Simulation summary

Compound; Case; Method; ¹⁴N isotropic hyperfine coupling constant [MHz]; ¹⁴N dipolar HFCC A_dip (A∥ = A_iso + 2A_dip) [MHz]; CQ(¹⁴N) [MHz]; Local spin population from Voronoi analysis [electrons]
wurtzite AlN; defect pair of substitutional C on the N site and substitutional Li on the Al site, charge -2, spin 1/2, about C3v symmetry, nucleus: N with 3 Al at 1.82 to 1.83 Å and 1 Li at 1.99 Å, 3.33 Å from the atom with the most spin, mean of 3 alike; DD-PBE0 on HSE06 geometries; 2.98; 0.99; -0.64; 0.017